Calculated properties

Task: estimate the HSE06 on r²SCAN geometries result for a Ga atom (neighbours O at 1.83, 1.84 and 1.84 Å; H at 1.63 Å; nearest metal Zn at 3.10 Å; 1.63 Å from the defect) at an O vacancy holding one H (charge +1; as H on metal; the missing O was bonded to 2 Ga and 1 Zn; nearest metals Ga at 1.8 Å, Zn at 2.2 Å, Ga at 2.9 Å, Zn at 3.1 Å and Zn at 3.2 Å) in amorphous In-Ga-Zn-O (In:Ga:Zn = 1:1:2) (remark: such values missed their lab check; a learned potential made the glass; includes a lasting rearrangement of the glass).
Answer: quadrupole interaction constant C_Q of the ⁷¹Ga nucleus 6.5 MHz and electric-field-gradient (EFG) asymmetry η 0.21

Q: What does rev-vdW-DF2 give for O atom transfer from adsorbed cyclo[C(CH2CH3)(O)CHCHCHCH] to the Ir(100) surface to leave adsorbed EtCp?
A: The breaking C-O bond distance at the TS is 1.94 angstrom, the magnitude of the TS imaginary frequency with the slab atoms held fixed is 307 cm^-1, the q_ads(TS), net Bader charge is -0.71 e and the change in forward activation energy on including zero-point energy is -0.09 eV.

Q: What does r²SCAN+rVV10 give for the band of the bend of CH bonded to two C and two Mo (mixed with the bend of CH bonded to two C and Mo; the 2nd highest in wavenumber of 5 such; 2 modes per cell) at the reacting site after the step C5H5* → C5H4* + H* (earlier: Cp is adsorbed alone) on bare Mo(110) (1.1 nm² cell) (remark: such values missed their lab check in r2SCAN+rVV10; the product may have lower forms)?
A: The ω_harm (lowest mode of the band) is 1043 cm^-1 and the highest harmonic frequency in the band is 1063 cm^-1.

Q: What does HSE06+D3(BJ)//r²SCAN+rVV10 give for W_2 cluster on uncovered β-Si3N4(0001) (most stable structure located, not reacted with the substrate) (remark: the same calculation in r2SCAN+rVV10 missed its lab check; the intact adatom is only metastable; rests on an intact structure that is metastable against reacting with the surface; the surface is metastable, as it has a lower form; the flat form isn't level)?
A: The average adatom–adatom binding energy per atom of the cluster, isolated-adatom reference (positive = attractive) is -0.16 eV and the detachment energy of one atom to an isolated adatom is -0.31 eV.